Calculated properties

PBEsol on HSE06 geometries run on Si, Be interstitial, charge +1, spin 1/2, about D3d symmetry, nucleus: Si with 4 Si at 2.35 to 2.36 Å, 5.24 Å from the atom with the most spin, mean of 12 alike finished: N↑ − N↓ in the atom's Voronoi cell = 0.008 electrons
r2SCAN run on AlN, defect pair of a N monovacancy and a substitutional Ga impurity at the Al site, charge state +3 (remark: such values missed their lab check) finished: mean N 1s BE shift vs. defect-free bulk in the initial-state approximation (2 atoms 2.3 Å from the defect centre, lower-valued of 2 groups at this distance) = 1.97 eV, initial-state ΔE_B(N 1s) w.r.t. perfect crystal (one atom at r = 2.3 Å from defect center, higher-valued of 2 site types at this r) = 2.06 eV, initial-state contribution to the N 1s XPS binding-energy shift from the pristine crystal, averaged over 2 atoms 3.3 Å from the defect centre = 1.77 eV, initial-state contribution to the N 1s XPS binding-energy shift from the pristine crystal, averaged over 2 atoms 3.8 Å from the defect centre = 1.42 eV, N 1s binding energy shift relative to defect-free bulk in the initial-state approximation (single atom 5.3 Å from the defect centre) = 1.86 eV
transition-state theory on PBEsol with r2SCAN+rVV10's prefactor run on single Ni adatom at a densely packed step edge of Pt(100) (remark: the same calculation in r2SCAN+rVV10 missed its lab check on barriers) finished: Γ_edge per path for hops along the step foot at 25 °C = 0.82 s⁻¹, Γ_edge per path for hops along the step foot at 100 °C = 310 s⁻¹, Γ_edge per path for hops along the step foot at 250 °C = 260000 s⁻¹, Γ_edge per path for hops along the step foot at 400 °C = 1.1e+07 s⁻¹
rev-vdW-DF2 run on O/Ru(0001) at θ = 1/4 ML, hcp hollow sites, (2×2), band of the umbrella of CH3 bonded to Pt (2 modes per cell) at the reacting site after the step Pt(MeCp)Me3 → Pt(MeCp)Me2* + Me*, slab model with a cell area of 1.0 nm² (remark: such values missed their lab check in r2SCAN+rVV10; the product may have lower forms) finished: intensity-weighted mean harmonic frequency = 1198 1/cm
PW6B95-D3(BJ)//ωB97X-D3(BJ) run on the gas-phase protolysis TaBr5 + (CH3)3CNH2 → Ta((CH3)3CNH)Br4 + HBr (remark: the same calculation in ωB97M-V missed its lab check on transition metals' reaction enthalpies) finished: molar reaction enthalpy Δ_rH at T = 298 K = 14.3 kJ/mol
RPBE ΔSCF on r2SCAN+rVV10 geometries run on pristine Ir(111), surface Ir atom (bonded to 9 Ir, and to C of the adsorbate; 0.1 Å above the adsorbate-free surface's top heavy atom) beside the adsorbed product of the step AlMe2(OiPr) → AlMe(OiPr)* + Me*, adsorption density 0.98 nm⁻² (remark: its lab check passed, but had no case like this; the product may have lower forms) finished: Ir 4f7/2 BE (vs. E_F, one-point calibration to experiment) = 60.50 eV, Ir 4f7/2 binding energy shift relative to the substrate peak = -0.30 eV
PBEsol on HSE06 geometries run on monoclinic O2Zr (space group No. 14), defect pair of a substitutional Ta impurity at the Zr site and a substitutional La impurity at the Zr site, charge +1, spin 1/2, about C1 symmetry, nucleus: Zr with 7 O at 2.01 to 2.38 Å, 2.22 Å from the atom with the most spin (remark: hardly checked against measurements for such a metal; a lower, rearranged state exists; the isotropic part is numerically unsure by about 3 MHz; the isotropic part lacks core polarization) finished: isotropic hyperfine parameter a for zirconium-91 = 4.25 MHz
r2SCAN-D4/SMD//B3LYP-D4 run on oxidation of the Si–H bond in Si(OH)3-H by H2SO5 in aqueous solution, 3 extra explicit H2O, preassociated etchant at 1 mol/L, multistep oxidation (remark: this method missed its lab check; the change with temperature is unreliable) finished: lg(k/s⁻¹) per bond from Eyring theory at 80 °C and c(preassociated etchant) = 1 mol/L = 4.5, lg(k/s⁻¹) per bond from Eyring theory at 130 °C and c(preassociated etchant) = 1 mol/L = 4.4
HISS run on wurtzite GaN (space group P63mc), F on N's site next to Ge on Ga's site, net spin 0 μB at charge +3 and 1 μB at charge +2 (remark: one charge is never the lowest (negative U); the pair isn't bound at some charges; such values missed their lab check) finished: optical ionization energy (vertical) for electron detrapping from charge +2 = 3.69 eV, vertical emission energy for radiative hole capture at charge state +2 = 0.36 eV
r2SCAN+rVV10 run on W(110) with one threefold-site O atom per two top-layer W atoms (2×1 periodicity), C atom (in C2H6N; bonded to 3 H and N; one of 2 alike) of the adsorbed product of the step SiMe3(NMe2) → SiMe3* + NMe2*, adsorption density 0.88 nm⁻² (remark: the product may have lower forms) finished: internuclear distance of the carbon-hydrogen bond = 1.09 angstrom, internuclear distance of the carbon-nitrogen bond = 1.48 angstrom, height above the topmost non-hydrogen atom of the adsorbate-free surface = 1.7 angstrom
HSE06 run on beta-Ga2O3, defect pair of a substitutional Fe impurity at the Ga site and a substitutional Ca impurity at the Ga site, charge -1, spin 5/2, on the Ga site with 6 O at a mean 2.00 Å and the Ga site with 6 O at a mean 2.00 Å, about C1 symmetry, nucleus: O with 2 Ga at 1.82 to 1.92 Å and 1 Fe at 1.98 Å, 1.98 Å from the atom with the most spin finished: smallest-magnitude principal value of the ¹⁷O hyperfine tensor = -9.44 MHz, intermediate-magnitude principal value of the ¹⁷O hyperfine tensor = -12.2 MHz, oxygen-17 hyperfine interaction tensor eigenvalue farthest from zero = -18.6 MHz, A_iso^core(¹⁷O) = 3.11 MHz
r2SCAN run on a-InGaZnO (In:Ga:Zn = 5:1:6), O atom (of a hydroxyl; neighbours Zn at 2.06 Å (which has 4 O), Zn at 2.31 Å (5 O), In at 2.42 Å (6 O); H at 0.971 Å; 0.97 Å from the defect) at an O vacancy holding two H (charge +2; as one H on metal and a hydroxyl; the missing O was bonded to 4 Zn; nearest metals Zn at 1.9 Å, Zn at 1.9 Å, Zn at 2.0 Å, Zn at 2.0 Å and Ga at 3.6 Å) (remark: such values missed their lab check; a learned potential made the glass) finished: C_Q(¹⁷O) = -6.27 MHz, electric field gradient asymmetry parameter = 0.46
PBE0-D3(BJ)/SMD//B3LYP-D4 with no outer waters run on aqueous conversion of [Y(C6H4O7)(H2O)5]⁻ (dodecahedral, singlet, ligand bound by 1 alcohol O and 2 carboxyl O) to [Y(C6H5O7)(OH)(H2O)4]⁻ (dodecahedral, singlet, ligand bound by 1 alcohol OH and 2 carboxyl O, protonated at coordinated alcohol O), balanced by liquid water; ligand, in any protonation state: citrate (remark: not checked against measurements) finished: ΔG° at 25 °C = -3.2 kJ/mol
HSE06 on r2SCAN geometries run on amorphous In-Ga oxide (In:Ga = 1:2), O atom (bonded to 1 In and 2 Ga; 2.65 Å from the defect) at an O vacancy holding two H (charge 0; as two H on metals; the missing O was bonded to 3 Ga; nearest metals Ga at 1.9 Å, Ga at 2.3 Å, Ga at 2.7 Å, Ga at 3.0 Å and Ga at 3.3 Å) (remark: such values missed their lab check; a learned potential made the glass; includes a lasting rearrangement of the glass) finished: C_Q(¹⁷O) = 5.92 MHz
PBEsol on r2SCAN geometries run on additional manganese atom in the amorphous Si2N2O matrix, total charge +1, E_F halfway between the band edges, sample mean over cells with the metal at each cell's lowest-energy site (remark: not checked against measurements; a learned potential made the glass; the guest binds to a flaw of the glass in some cells) finished: incorporation energy with respect to bulk Mn = 1.81 eV, solution energy relative to a free Mn atom = -2.74 eV
r2SCAN+rVV10 with HSE06 band edges run on 1T-HfS2 (space group P-3m1), Re on Hf's site, with the pure elements as reservoirs (remark: not checked against measurements) finished: E_form (E_F at midgap) = 4.87 eV, q minimizing the formation energy E_f(q) at E_F = E_g/2 above the VBM = 0.00 e
RPBE on r2SCAN geometries run on TiN(100) with each replaced N exchanged for 3 Cl, 2.8 per nm², starting from the bare surface, recoil ejection of N from the surface, N recoil perpendicular to and away from the surface, site 2.65 Å below the outermost atom, 4 N–Ti surface bonds, cell area 0.71 nm², 0 K (remark: not checked against measurements) finished: energy cost of removing a neutral nitrogen atom with all atomic positions fixed = 7.72 eV
r2SCAN+rVV10 run on a shorted capacitor of wurtzite Al0.67Sc0.33N (0001) between Pt(111) electrodes, 8 cation planes thick, ordered alloy with zigzag chains of the rarer cation, fcc Pt strained to fit the film, abrupt single-domain model, with W in place of the metal of the electrode's first plane at its top interface, polarized away from the top interface, at the interface that the polarization points toward (remark: not checked against measurements) finished: Al(film)–Pt(electrode) contacts per unit interface area = 7.2 per nm², d_min(Al_film–Pt_electrode) = 2.50 angstrom, average Al(film)–Pt(electrode) bond length = 2.53 angstrom, Sc(film)–Pt(electrode) contacts per unit interface area = 14.5 per nm², d_min(Sc_film–Pt_electrode) = 2.70 angstrom, average Sc(film)–Pt(electrode) bond length = 3.11 angstrom
HSE06 on r2SCAN geometries run on amorphous In-Ga-Zn oxide (In:Ga:Zn = 1:3:6), Zn atom (bonded to 4 O and 1 H; to 4 O without the defect; 1.90 Å from the defect) at interstitial H (charge -1; as H on metal; nearest metals In at 1.8 Å, Zn at 1.9 Å, Zn at 2.5 Å, Zn at 3.0 Å and Zn at 3.0 Å) (remark: such values missed their lab check; a learned potential made the glass; usually not the lowest form at this charge) finished: ⁶⁷Zn quadrupolar coupling constant C_Q = 15.2 MHz
ωB97X-D3(BJ) run on Pt(CH3)(NH2)(CO)2 + NH3 → Pt(NH2)2(CO)2 + CH4 protolysis transition state in the gas phase, on the S = 0 spin surface finished: abs(ν_imag) = 1459 1/cm, net Hirshfeld charge on the first reactant moiety = -0.04 e
ωB97X-D3(BJ) run on the transition state of the gas-phase silylation NbBr5 + SiH2Cl2 → Nb(SiHCl2)Br4 + HBr, singlet path finished: forming H–Br bond length = 1.50 angstrom, Mayer bond order (MBO) of the H–Br bond being formed = 0.68
HSE06-D3(BJ)//r2SCAN+rVV10 with a ωB97M-V cluster correction run on β-Si3N4(0001) with 6.0 × 10¹⁴ NH2/cm² and 6.0 × 10¹⁴ NH/cm², etch step (*N)SiF3 + SF4(g) → *N(SF3) + SiF4(g) (SF4 breaking the last Si-N back bond; once the site has reacted with 2 HF; the site also has a dative bond), lateral cell size: 1.50 nm² (remark: r2SCAN+rVV10 missed its lab check on barriers; a higher saddle may lie on the way; other bonds change too; the reference surface relaxed to a lower form; the saddle covers only a later part of the step; the saddle covers only part of the step) finished: energy barrier for the reverse reaction, starting from an intermediate = 1.25 eV
PBEsol on HSE06 geometries run on theta-Al2O3, defect pair of a substitutional Mg impurity at the Al site and a substitutional Hf impurity at the Al site, charge +1, spin 1/2, on the Al site with 6 O at a mean 1.93 Å and the Al site with 6 O at a mean 1.93 Å, about C1 symmetry, nucleus: O with 3 Al at 1.76 to 1.89 Å, 2.93 Å from the atom with the most spin (remark: HSE06, which gave the structure, may spread the hole too far) finished: a_iso(¹⁷O) = -4.94 MHz, anisotropic part b of the ¹⁷O hyperfine interaction (A∥ = a_iso + 2b) = -9.98 MHz, ¹⁷O C_Q = 1.74 MHz, N↑ − N↓ in the atom's Voronoi cell = 0.062 electrons
HSE06 on r2SCAN geometries run on amorphous In-Ga-Zn oxide (In:Ga:Zn = 1:2:1), O atom (bonded to 3 Ga; 3.28 Å from the defect) at interstitial H (charge -1; as a hydroxyl; nearest metals Ga at 2.4 Å, Ga at 2.4 Å, In at 2.8 Å, Ga at 2.9 Å and Ga at 3.0 Å) (remark: such values missed their lab check; a learned potential made the glass; it may ionize in a larger cell; metals trap two of the electrons, and in HSE06 such forms are almost never as stable as charge +1; includes a lasting rearrangement of the glass) finished: C_Q(¹⁷O) = 5.67 MHz
PBEsol ΔSCF on r2SCAN+rVV10 geometries run on clean rutile TiO2(110), C atom (in C2H6Al; bonded to 3 H and Al; C-Al 1.95 Å) of the adsorbed product of the step AlMe3 → AlMe2* + Me*, adsorption density 0.87 nm⁻² (remark: its lab check passed, but had no case like this; the product may have lower forms) finished: C 1s core ionization energy (relative to the vacuum level of the surface with no adsorbate, calibrated using one experimental peak) = 288.50 eV
CCSD(T)//ωB97X-D3(BJ) run on the gas-phase ion-pair formation e⁻ + MgCl(NEtMe) → Mg(NEtMe)⁺ (rearranged) + Cl⁻ + e⁻ (remark: not checked against measurements) finished: thermodynamic threshold (T = 0 K) = 7.96 eV
r2SCAN on HSE06 geometries run on tetragonal O3SrTi, substitutional Tc impurity at the Ti site, charge +1, spin 1, about C1 symmetry, nucleus: Tc with 6 O at 1.89 to 2.01 Å, part of the defect and with the most spin (remark: not checked against measurements; some of the distortion may be the host's own) finished: C_Q(⁹⁹Tc) = 19.9 MHz
PBE0-D3(BJ)//ωB97X-D3(BJ) run on gas-phase oxidative addition NbCp(CO)3 + SiH2Cl2 → NbH(SiHCl2)Cp(CO)3 (remark: the same calculation in ωB97M-V missed its lab check on activation energies) finished: ΔH_TS (298 K, singlet, step 2 of 2, vs. separated reactants) = -111.8 kJ/mol
r2SCAN run on W-doped Σ27 (115)[1-10] symmetric tilt grain boundary in fcc Cu, sitting substitutionally on Cu positions, solute excess counted as 3.01 solute atoms per nm² (remark: may depend on the cell's size) finished: min. W-W interatomic distance, d_min = 2.53 angstrom, shortest tungsten-copper distance = 2.65 angstrom, Bader charge q_B of the W impurity = 0.41 e, dilation normal to the GB plane relative to the clean GB = 0.09 angstrom
HSE06 ΔSCF on r2SCAN geometries run on cubic O3Y2 (space group No. 206), defect pair of an O monovacancy and a substitutional Ge impurity at the Y site, charge +3, on the Y site with 6 O at 2.25 to 2.33 Å, atom: Y with 5 O at 2.12 to 2.43 Å, 2.5 Å from the defect (remark: such values missed their lab check, which had only other elements) finished: yttrium 3d core-electron binding energy minus its value at the same site in the defect-free lattice = 1.22 eV, Y 3d XPS chemical shift vs. the mean of all yttrium sites in the defect-free crystal = 1.30 eV
r2SCAN+rVV10//rev-vdW-DF2 run on SiHCl2 adsorbed on Si-terminated MnP-type RhSi(011) (axes b < a < c) precovered with 4.4 CH2CHCH2 per nm², 1.58 nm² cell (remark: the same calculation in rev-vdW-DF2 missed its lab check on clean surfaces; the layer rearranges into a higher form than its reference, and a lower one may exist; an adsorbed state may be short-lived) finished: change in E_ads with respect to the pristine surface (positive = less strongly bound) = 1.02 eV
PBEsol on HSE06 geometries run on c-BN, defect pair of a substitutional Si impurity at the B site and a substitutional C impurity at the B site, charge +1, spin 1/2, about Cs symmetry, nucleus: C with 3 N at 1.45 Å, part of the defect and with the most spin (remark: this charge is never the stable one) finished: A_iso(¹³C) = 118 MHz, dipolar part of the ¹³C hyperfine interaction, (A∥ − A_iso)/2 = 68.0 MHz, N↑ − N↓ in the atom's Voronoi cell = 0.520 electrons